First-principles data

Q: What does optB88-vdW give for a neutral Hf-on-Ge antisite in HfGe3Si2N8 (R3m) (28-atom cell, from the pure elements) (remark: doubtful: it includes the strain energy of another functional's geometry)?
A: The formation energy E_f is -3.04 eV.